First-principles data

Q: What does r2SCAN+rVV10 give for Be1 Cl3 Na1 (P-1, #2)?
A: The minimum Be–Cl interatomic distance is 1.97 angstrom and the minimum Na–Cl interatomic distance is 2.72 angstrom.

Q: What does DFT-r2SCAN give for Fe1 Mn3 (I4/mmm, #139)?
A: The net magnetization is 1.20 T and the P(E<sub>F</sub>) is -46 %.

Q: What does r2SCAN+rVV10 give for Cs1 Hg1 Pu1 S3 (Cmcm, #63)?
A: The m<sub>e</sub>*[001] is 2.2 m_e and the a-axis electron effective mass is 6.8 m_e.

Task: estimate the DFT-r2SCAN result for Ru1 Sc1 Sn1 (Cmcm, #63).
Answer: mean Bader effective charge Q<sub>B</sub> of Sc 1.47 e, mean Bader effective charge Q<sub>B</sub> of Ru -1.08 e and mean Bader effective charge Q<sub>B</sub> of Sn -0.39 e

Q: What does DFT-HSE06 give for GeSb3Te6 (P21/m)?
A: The computed energy band gap is 0.00 eV.

Task: estimate the DFT-r2SCAN result for KIr2As2 (I4/mmm).
Answer: K-site V<sub>zz</sub> -1.22 ×10²¹ V/m², EFG asymmetry parameter η at the K site 0.00, modulus of the potassium nuclear quadrupole coupling e²Qq/h 1.77 MHz, highest nuclear quadrupole resonance frequency of potassium 0.887 MHz, As-site V<sub>zz</sub> -7.03 ×10²¹ V/m² and EFG asymmetry parameter η at the As site 0.00

Q: What does DFT-r2SCAN give for Nb2Rh9Cu (P4/mmm)?
A: The hyperbolic bandwidth is 0.00 eV and the avg. Im ε<sub>inter</sub> for λ from 800 to 2500 nm is 66.

Task: estimate the r2SCAN+rVV10 result for K2AgRhBr6 (P-3m1).
Answer: ΔE(VB1–VB2) 0.00 eV

Q: What does r2SCAN+rVV10 give for Se4 Sn1 Zr1 (Pmn2<sub>1</sub>, #31)?
A: The absorptive part of the interband relative permittivity at 0.5 eV is 1.2, the absorptive part of the interband relative permittivity at 0.75 eV is 1.7, the absorptive part of the interband relative permittivity at 1 eV is 4.0, the absorptive part of the interband relative permittivity at 1.25 eV is 4.3, the absorptive part of the interband relative permittivity at 1.5 eV is 8.1 and the absorptive part of the interband relative permittivity at 2 eV is 7.5.

Q: What does DFT-r2SCAN give for Co1 Ir1 Mg1 Ti1 (F-43m, #216)?
A: The density of states at the Fermi level is 0.32 per eV per atom.

Q: What does DFT-r2SCAN give for Pd8 Se1 Zn2 (Immm, #71)?
A: The ε<sub>1</sub> at 633 nm is -4.2 and the imaginary part of the dielectric function at 633 nm is 22.

Task: estimate the DFT-r2SCAN result for Be1 F5 K3 (I4/mcm, #140).
Answer: pressure coefficient of the band gap dE_g/dP 148 meV/GPa, computed bandgap volume deformation potential α<sub>V</sub> -5.35 eV, computed a<sub>V</sub> (lowest direct gap) -5.35 eV and bulk modulus under hydrostatic loading 36.3 GPa